Computed values

crystal, space group, case, theory, isotropic surface stress f (tensile positive) [N/m]
Ta2NiP (tantalum nickel phosphide), P21/m, "(001) slab, Ta-terminated, with P beneath", r²SCAN, -2.1
BaSrGa3, Cmcm, "(010) surface, ending in Ba over Ga", r²SCAN, 0.7
YCuP2 (yttrium copper phosphide), P4/nmm, "(112) slab, P-terminated, with Y beneath", r²SCAN, 1.5
intermetallic K6ZnBi5 (011), Pmmn, "K-terminated, with KBi and K beneath", r2SCAN+rVV10, 0.1